Crystal & Case & Functional & Remark & Result \\
\hline
oxygen vacancy with incorporated fluorine near the interface between amorphous HfO$_2$ and the amorphous SiO$_2$ beneath it & 1.5 Å into the amorphous SiO2 from interface 1 & HSE06 hybrid DFT & one site in one model; a metastable level; this method missed its lab check & +1/0 CTL referenced to the VBM of amorphous HfO$_2$ 4.85 eV; 0/-1 CTL referenced to the VBM of amorphous HfO$_2$ 4.66 eV \\
oxygen vacancy with incorporated hydrogen near the interface between amorphous HfO$_2$ and the amorphous Al$_2$O$_3$ beneath it & 0.9 Å into the amorphous HfO2 from interface 1 & TASK & one site in one model; a metastable level in HSE06; its depth differs with its charge; the same calculation in HSE06 missed its lab check & 0/-1 CTL referenced to the VBM of amorphous HfO$_2$ 3.72 eV \\